We ran PBEsol on HSE06 geometries on Tc at the Si position in beta-silicon nitride [P63/m, no. 176] (charge +2, spin 1/2, about Cs symmetry, nucleus: Tc with 4 N at 1.82 to 1.85 Å, part of the defect and with the most spin) (remark: transition-metal guests' couplings missed their lab check; the orbital term is left out, and may be large) and found that its isotropic hyperfine coupling constant a_iso of ⁹⁹Tc is -164 MHz and its ⁹⁹Tc dipolar hyperfine constant b (A∥ = a + 2b) is 104 MHz. When Tc at the Si position in α-quartz silica (charge 0, spin 1/2, about C2 symmetry, nucleus: Tc with 4 O at 1.85 to 1.86 Å, part of the defect and with the most spin) is calculated with DD-PBE0 on HSE06 geometries (remark: transition-metal guests' couplings missed their lab check; the ground state is unsure; the orbital term is left out, and may be large), the isotropic hyperfine coupling constant a_iso of ⁹⁹Tc is -545 MHz and the ⁹⁹Tc dipolar hyperfine constant b (A∥ = a + 2b) is -135 MHz.